## Sc2Ni12P7 (P-6)
r2SCAN meta-GGA results
shear modulus μ: 74.2 GPa
Young's modulus E: 198 GPa
Poisson coefficient: 0.33
ρ: 6.82 g/cc
incompressibility K: 194 GPa
Ranganathan–Ostoja-Starzewski anisotropy index: 0.03

## Tl3Cu2SnBr9 (P-3m1)
r²SCAN+rVV10 results
EFG Vzz (Cu): 0.35 ×10²¹ V/m²
ηQ(Cu): 0.00
magnitude of the Cu quadrupole coupling constant: 1.86 MHz
highest pure quadrupole resonance frequency of copper: 0.928 MHz
EFG Vzz (Sn): -0.20 ×10²¹ V/m²
ηQ(Sn): 0.00

## In11Sn (P6/mmm)
r2SCAN meta-GGA results
width of the energy range where the principal components of Re ε differ in sign: 0.00 eV
absorptive part ε2 of the interband dielectric function averaged from 800 to 2500 nm: 75

## Fe2H2Br7 (P1)
r²SCAN+U+rVV10 results
electron mass 5° off the c-axis: 14 m₀
me* at 15° from the (100) plane normal: 44 m₀

## Sc2Pt6B (R-3m)
r2SCAN meta-GGA results
avg. Bader charge (Sc): 1.77 e
avg. Bader charge (Pt): -0.66 e
avg. Bader charge (B): 0.45 e

## C6H9N5O4 (P-1)
r2SCAN meta-GGA results
non-SOC r2SCAN band gap: 3.61 eV

## LaYGeSe (R3m)
r²SCAN+rVV10 results
electronic density of states at the Fermi level N(EF): 0.14 per eV per atom

## Hf2AuAl2 (P4/mbm)
r2SCAN meta-GGA results
unscreened Drude plasma frequency ħω_p: 2.72 eV
lowest unscreened intraband plasma energy over electric-field directions: 1.94 eV
position of the lowest plasmon resonance: 14.44 eV
solar absorptance of an opaque sample: 49 %
VLT (10 nm film): 21 %
width of the energy range where the principal components of Re ε differ in sign: 0.17 eV

## Fe4S5 (P4/n)
r²SCAN+rVV10 results
shortest Fe–S distance: 2.24 Å

## buetschliite-type K2Mn(SeO3)2
r²SCAN+U results
me*: 2.90 m₀

## PtGaAl (F-43m)
r2SCAN meta-GGA results
electronic density of states at the Fermi level N(EF): 0.36 per eV per atom

## Y3ScPd12 (P4/mmm)
r2SCAN meta-GGA results
avg. Bader charge (Y): 1.73 e
avg. Bader charge (Sc): 1.67 e
avg. Bader charge (Pd): -0.57 e

## K2AuH3 (C2/c)
r2SCAN meta-GGA results
computed bandgap: 1.37 eV

## La3Zr7Ir4 (C2/m)
r2SCAN meta-GGA results
N(EF) including spin-orbit coupling: 0.88 per eV per atom
cohesion energy calculated with SO coupling: 6.02 eV per atom

## LiNbO3 (Amm2)
r²SCAN + SOC results
r2SCAN band gap with spin-orbit coupling: 2.53 eV
experimental value: LiNbO3 (trigonal, R3c): band gap = 4.0 eV

## B2 YAl
r2SCAN meta-GGA results
average volume of yttrium atoms by Bader partitioning: 17.7 Å^3
average volume of aluminum atoms by Bader partitioning: 29.0 Å^3

## LiYCu2P2 (P-3m1)
r2SCAN meta-GGA results
Drude plasma energy ħΩ_p: 1.84 eV
square root of the mean-square Fermi velocity: 6.11 ×10⁵ m/s
bulk resistivity × electron mean free path: 91.7 ×10⁻¹⁶ Ω m²
min. plasma freq.: 1.79 eV
maximum plasma frequency: 1.93 eV
ρ0λ along the best axis: 86.2 ×10⁻¹⁶ Ω m²

## GdMnCl6 (C2)
r²SCAN+U+rVV10 results
me*: 3.20 m₀

## TlAs2O6 (P-31m)
r²SCAN shifted to the HSE06 gap results
refractive index extrapolated to infinite wavelength: 2.04
optical permittivity ε_opt: 4.14
index of refraction at 589 nm: 2.13
Δn(λ → ∞): 0.053
birefringence at a wavelength of 589 nm: 0.126
direct-transition absorption onset at α = 1 × 10⁴ cm⁻¹: 2.59 eV

## C10H6Ag2N10O6 (C2/c)
r²SCAN+rVV10 results
electron occupation of the 4d subshell per silver atom: 9.8
VBM-referenced center of mass of the occupied Ag 4d partial DOS: -2.11 eV
electron occupation of the 2p subshell per carbon atom: 2.3
VBM-referenced center of mass of the occupied C 2p partial DOS: -6.40 eV
electron occupation of the 2p subshell per oxygen atom: 4.5
VBM-referenced center of mass of the occupied O 2p partial DOS: -3.97 eV

## Hf(H2PO4)(PO4)·2H2O (P21)
r²SCAN+rVV10 results
cohesion energy calculated with SO coupling: 4.98 eV per atom

## RbYMo2O8 (P-3m1)
r2SCAN meta-GGA results
electron occupation of the 2p subshell per oxygen atom: 4.8
VBM-referenced center of mass of the occupied O 2p partial DOS: -1.52 eV

## Ba2IrPdIn4 (Amm2)
r2SCAN meta-GGA results
L* (CIELAB colour): 75
CIELAB a* (+ red, − green): 4
CIELAB b*: 1
C* value in CIELAB color space: 4

## FeNi6Rh2 (C2/m)
r2SCAN meta-GGA results
Js: 1.06 T
spin polarization at EF: -66 %